Simulation summary

trigonal NaScZr2S6 (space group P-31m) was studied in DD-r²SCANH with spin-orbit coupling, where its theoretical band gap equals 2.5 eV.
Within r2SCAN meta-GGA, BaThNb4Si4C2 (space group P4/mmm) is found to have a theoretical band gap of 0.0 eV.
Within r²SCAN+rVV10, monoclinic Cs2Cu2TiSnO6 (space group P21/m) is found to have a theoretical band gap of 1.5 eV.
Within r2SCAN meta-GGA, monoclinic Ho2Te4O11 (space group C2/c) (remark: 4f levels left out) is found to have a theoretical band gap of 3.8 eV.
Within r²SCAN+rVV10, trigonal GaPHF (space group P-3m1) is found to have a theoretical band gap of 2.3 eV.
Within HSE06 hybrid DFT, orthorhombic RbKO (space group Pnma) is found to have a theoretical band gap of 3.6 eV.
Hf16Zr8Ge7RuO64 (space group P-42m) was studied in HSE06 hybrid DFT, where its theoretical band gap equals 3.4 eV.
Within HSE06 hybrid DFT, SrSn2O3 (space group Pcca) is found to have a theoretical band gap of 2.8 eV.
Within HSE06 hybrid DFT, monoclinic Li3SrCaPN4 (space group P21/m) is found to have a theoretical band gap of 3.5 eV.
hexagonal ThRuAlH2 (space group P63/mmc) was studied in r2SCAN meta-GGA, where its theoretical band gap equals 0.0 eV.
Within HSE06 hybrid DFT, tetragonal Cu2Hg3BeAl2Te8 (space group P-4) is found to have a theoretical band gap of 1.4 eV.
monoclinic Y3AlSi5ON10 (space group P2) was studied in r²SCAN0, where its theoretical band gap equals 5.3 eV.
Within HSE06 hybrid DFT, rhombohedral Sr4IrO6 (space group R-3c) is found to have a theoretical band gap of 1.4 eV.
tetragonal Ba4CuAgBi2 (space group P4/mmm) was studied in r²SCAN+rVV10, where its theoretical band gap equals 0.3 eV.
orthorhombic La3GdO4Cl4 (space group Pmm2) was studied in HSE06 hybrid DFT, where its theoretical band gap equals 5.8 eV.
Within HSE06 hybrid DFT, orthorhombic beryllium aluminum oxide (space group Imma) is found to have a theoretical band gap of 6.7 eV. Measurements on BeAl2O4 (Pnma) find a band gap of 9.0 eV (approximate value).
Within DD-r²SCANH with spin-orbit coupling, triclinic K2BiTeS (space group P-1) is found to have a theoretical band gap of 2.3 eV.
monoclinic Y4C7 (space group P21/c) was studied in HSE06 hybrid DFT, where its theoretical band gap equals 1.2 eV.
Within HSE06 hybrid DFT, rhombohedral lanthana (space group R-3c) is found to have a theoretical band gap of 5.2 eV. Experimentally, La2O3 (P-3m1) has a band gap of 6.0 eV (approximate).
MgZnO2 (space group Cmmm) was studied in DD-r²SCANH with spin-orbit coupling, where its theoretical band gap equals 5.3 eV. In the lab, Mg0.5Zn0.5O (alloy) shows a band gap of 4.5 eV (film, metastable solid solution).
Within HSE06 hybrid DFT, rhombohedral calcium metagermanate (space group R-3) is found to have a theoretical band gap of 5.8 eV.
trigonal Y3AgCu2Se6 (space group P31m) was studied in r2SCAN meta-GGA, where its theoretical band gap equals 1.6 eV.
Within r2SCAN meta-GGA, Ta9Au2 (space group R-3m) is found to have a theoretical band gap of 0.0 eV.
rhombohedral NaAcMg4Zn12N12 (space group R3) was studied in HSEsol, where its theoretical band gap equals 1.4 eV.